compound; symmetry; system; method; remark; density of states N(E) averaged over approximately EF ± 0.4 eV [states/eV per atom]
W2TiSiC4; P3m1; germanium-on-carbon substitution (GeC) (next to 4 W), 1 out of 16; r²SCAN+rVV10; doubtful: the average over energy may be far from the value at the Fermi level itself, and can even change the other way; 0.438
hexagonal Cr2N; -; -; rev-vdW-DF2; -; 1.083
Sc3RuCoAl4; P-6; -; optPBE-vdW; -; 0.603
Ca2Ta25C27; I4/mmm; middle one of the dopant pairs; r2SCAN; -; 0.284